{"formula": "corundum (Al₂O₃)", "case": "C-Cl pair (C_Al–Cl_O), charge 0, atom: C with 2 O at 1.39 to 1.41 Å, 1 Cl at 2.01 Å and 1 Al at 2.17 Å, part of the defect", "xc": "DFT-r2SCAN", "QTAIM atomic charge of C in the ground state [e]": 0.90}
{"formula": "clean monoclinic HfO₂(1̄11) slab", "case": "C atom (bonded to H, C and S; one of 2 alike) of intact adsorbed thiophene, coverage 0.76 × 10¹⁴ cm⁻²", "xc": "r²SCAN on r²SCAN+rVV10 geometries", "Q_Bader of C (ground state) [e]": -0.42, "QTAIM charge of C in the presence of the core hole, including the hole's charge [e]": -1.29, "ΔN_Bader of the adsorbate (core-hole state minus ground state, overestimates charge transfer)": 0.17, "initial-state ΔBE(C 1s) range across like atoms (max − min) [eV]": 0.14}